Na3Cu2AuC6 [C2/m] was studied in SOGGA11, where its Debye temperature from elastic constants equals 263.1 K.
Ti3Mo5 [C2] was studied in DFT-PBEsol, where its Debye temperature from elastic constants equals 387.8 K.
Within DFT-PBEsol, RbK2Ag3Sb2 [R-3m] is found to have a Debye temperature from elastic constants of 164.3 K.
Within DFT-PBEsol, Ge2Si2TaTi3 [Pm, no. 6] is found to have a Debye temperature from elastic constants of 450.0 K.
Within DFT-PBEsol, Cd5S3Te2 [I-4m2] is found to have a Debye temperature from elastic constants of 187.5 K.
Within DFT-PBEsol, Li2BaHfO4 [I-42m] is found to have a Debye temperature from elastic constants of 308.2 K.
Within DFT-PBEsol, Ta3Nb3Ir2 [Pmm2] is found to have a Debye temperature from elastic constants of 368.3 K.
F2Lu2OSe [R-3m, no. 166] was studied in DFT-PBEsol, where its Debye temperature from elastic constants equals 344.2 K.